First-principles data

Task: estimate the HSE06 on r2SCAN geometries result for an O atom (bonded to 2 In, 1 Ga and 1 Zn; 3.10 Å from the defect) at an O vacancy (charge 0; the missing O was bonded to 2 In and 1 Ga; nearest metals Ga at 1.2 Å, In at 1.8 Å, In at 2.6 Å, Ga at 3.3 Å and Zn at 3.6 Å) in low-density a-InGaZnO4 (ρ = 5.53 g/cm³) (remark: such values missed their lab check; a learned potential made the glass).
Answer: ¹⁷O quadrupolar coupling constant C_Q -3.26 MHz